Calculated properties

rhombohedral Sr3RuO6 (No. 148), Mössbauer hyperfine parameters of 99Ru / r2SCAN meta-GGA / average isomer shift relative to Ru metal 0.28 mm/s
YHf2Ru3 (P4/mmm), 99Ru Mössbauer spectrum / r2SCAN meta-GGA / average isomer shift relative to Ru metal -0.12 mm/s
Ta2Nb3Ru3 (R3m), 99Ru Mössbauer spectrum / r2SCAN meta-GGA / average isomer shift relative to Ru metal 0.02 mm/s
triclinic Sr5Ru2N7 (No. 2), Mössbauer hyperfine parameters of 99Ru / r2SCAN meta-GGA / average isomer shift relative to Ru metal 0.44 mm/s